| crystal | system | theory | remark | result |
|---|---|---|---|---|
| amorphous Ga-Zn-O with Ga:Zn = 1:1 | O atom (neighbours Ga at 1.91 Å (which has 4 O), Ga at 1.92 Å (4 O), Ga at 1.98 Å (4 O); 2.19 Å from the defect) at an O vacancy (charge +2; the missing O was bonded to 3 Ga; nearest metals Ga at 1.8 Å, Ga at 1.8 Å, Ga at 2.3 Å, Zn at 3.3 Å and Zn at 3.4 Å), 1 eV smearing, energy calibration from the experimental ZnO peak position | LAK with a full core hole on r2SCAN geometries | such values missed their lab check; a learned potential made the glass; includes a lasting rearrangement of the glass | X-ray absorption onset E_onset at the O K edge (0.25 Mb criterion) 532.79 eV; center of gravity of the O K-edge absorption from 528 to 548 eV 538.41 eV; photon energy of the 1st of 2 absorption maxima at the oxygen K edge 534.2 eV; O K-edge NEXAFS peak energy (2nd peak out of 2) 536.5 eV |
| post-reaction adduct of the vapor-phase silylation Nb(N(CH3)2)5 + Si2H6 → Nb(N(CH3)2)4(SiH3) + SiH3N(CH3)2 | S = 0 | PBE0-D3(BJ)//ωB97X-D3(BJ) | not checked against measurements | H − H(separated reactants) at 298 K -10.9 kJ/mol |
| interstitial O beneath the Si-terminated (10-11) surface of hexagonal MoSi2 | most favorable subsurface site in the top 2.15 Å for the most weakly adsorbed atom at a coverage of 9.8 O atoms per nm² (7 per supercell), the rest left on the surface | rev-vdW-DF2 | the layer reconstructs the surface, and other reconstructions may be lower; a whole plane shifted sideways, so it may depend on the slab's size; metastable, as a structure with a displaced host atom lies lower | height of the oxygen atom over the uppermost atoms of the pristine surface 0.23 Å; shortest O–Si distance 1.69 Å; shortest O–Mo distance 2.16 Å; nearest-neighbor O–O distance between this atom and the rest of the layer 2.32 Å; net Bader charge of O -1.58 e |
| gaseous Ca(C9H23N3)(C2H12B2N)2 (C9H23N3 has SMILES CN(C)CCN(C)CCN(C)C, C2H12B2N has SMILES [BH3-][N+]([BH3-])(C)C) | from the solid, SG P21/c, 4 formula units in the primitive cell, packing transferred from the Ba analogue (hypothetical) | rev-vdW-DF2 | - | dipole moment μ 6.33 D; average calcium–nitrogen bond length 2.762 Å; average calcium–boron bond length 2.837 Å |
| α-quartz silica | K–Sn complex (K(i)–Sn(Si)), charge +1, atom: O with 1 Si at 1.62 Å, 1 Sn at 1.94 Å and 1 K at 2.85 Å, 1.9 Å from the defect | PBEsol ΔSCF on r2SCAN geometries | such values missed their lab check | O 1s core-electron binding energy shift (ΔCEBE) relative to the pristine lattice 0.32 eV |
| W monomer at an A step (square microfacet) on Zr(0001) | - | RPBE | the same calculation in r2SCAN+rVV10 missed its lab check on metal adatoms; the adatom is metastable, as it's lower once it enters or rearranges the surface; the slab's magnetism may be an artefact | adsorption energy of the adatom attached to the step from the lower terrace, free-atom reference (negative = bound) -6.394 eV |
| a 2-atom Zn cluster on bare Si(100), with buckled dimers (p(2×2)) | lowest form found, unreacted with the surface | HSE06+D3(BJ)//r2SCAN+rVV10 | the same calculation in r2SCAN+rVV10 missed its lab check | average adatom–adatom binding energy per atom of the cluster, isolated-adatom reference (positive = attractive) 0.16 eV; detachment energy of one atom to an isolated adatom 0.32 eV; per-atom atomization energy of the supported cluster, to free atoms and the bare surface 1.47 eV |
| elementary step Mo((CH3)3CN)2(N(CH3)2)2(ads) → Mo((CH3)3CN)2(N(CH3)2)(ads) + N(CH3)2(ads) on CO-precovered Mo(110) (9.1 CO nm⁻²) | slab cell with a surface area of 1.75 nm² | rev-vdW-DF2 | - | dTS(Mo-N), breaking bond 2.96 Å; rigid-slab imaginary frequency at the first-order saddle point, given as a positive number 25 1/cm; net charge on the adsorbate at the saddle point (Bader partitioning) 0.45 e; ZPE(TS) − ZPE(reactant state) -0.02 eV |